First-principles data

| Crystal | Symmetry | Case | Method | Remark | Substitution energy [eV] |
|---|---|---|---|---|---|
| As2 P1 Te3 Y6 | P1̄ | Cl incorporated on the Te sublattice (site 2 of 2), on 1 of 9 sublattice sites | PET-OMAD-S (machine-learned potential) | - | 0.0 |
| Al3 As4 Ga3 P2 | Pmm2 | Ge incorporated on the Ga sublattice (next to 3 As and 1 P), on 1 of 6 sublattice sites | PBEsol+D3(BJ) | doubtful: it includes the strain energy of another functional's geometry | 1.4 |
| Ge5 Si1 Sn6 | P3m1 | Ga incorporated on the Ge sublattice (site 2 of 5), on 1 of 15 sublattice sites | SCAN | doubtful: it includes the strain energy of another functional's geometry | -0.5 |
| Mg1 P2 | Pna2₁ | Te incorporated on the P sublattice (site 2 of 2), on 1 of 16 sublattice sites | r2SCAN+D3(BJ)-ATM | - | 1.2 |
| Hf2 Mg2 Ti1 | I4/mmm | Zn incorporated on the Mg sublattice, on 1 of 10 sublattice sites | GGA-PBEsol | - | -0.1 |
| Be2Zn3SSe4 | I-4m2 | P substituting for S, 1 in 5 | r2SCAN+D3(BJ)-ATM | doubtful: it includes the strain energy of another functional's geometry | 2.8 |
| thortveitite (scandium disilicate) | C2/m | Ru incorporated on the Si sublattice, on 1 of 8 sublattice sites | mBEEF | doubtful: it includes the strain energy of another functional's geometry | 7.3 |
| F1 P1 Rh1 Sr1 | P4/nmm | In incorporated on the Rh sublattice, on 1 of 8 sublattice sites | DFT-LDA | doubtful: it includes the strain energy of another functional's geometry | 2.6 |
| Al2 C1 Nb3 | P4₁32 | Tl incorporated on the Al sublattice, on 1 of 8 sublattice sites | WC | doubtful: it includes the strain energy of another functional's geometry | 1.4 |
| Ag1 In5 | I4/mcm | Sn incorporated on the In sublattice (9-fold site), on 1 of 20 sublattice sites | DFT-LDA | doubtful: it includes the strain energy of another functional's geometry | 0.1 |
| Ag1 In3 P2 Te2 | P4̄m2 | S incorporated on the P sublattice, on 1 of 8 sublattice sites | r2SCAN+SOC | doubtful: it includes the strain energy of another functional's geometry | 0.1 |
| Ga1 In5 S2 Se4 | P3m1 | P incorporated on the S sublattice (site 2 of 2), on 1 of 6 sublattice sites | rVV10 | doubtful | 1.8 |
| La2Pd4ZnAl3 | C222 | Y substituting for La, 1 in 8 | r²SCAN | - | 0.1 |
| Ni2 Si2 Tb1 | I4/mmm | Cu incorporated on the Si sublattice, on 1 of 10 sublattice sites | PET-OMat-S (machine-learned potential) | - | 1.7 |
| ζ-Cu₁₀Sn₃ | P6₃/m | Al incorporated on the Sn sublattice, on 1 of 6 sublattice sites | r²SCAN | doubtful | -0.8 |
| Ba3 Ca1 Ni1 | R3̄m | Co incorporated on the Ni sublattice, on 1 of 7 sublattice sites | GGA-PBEsol | - | 0.9 |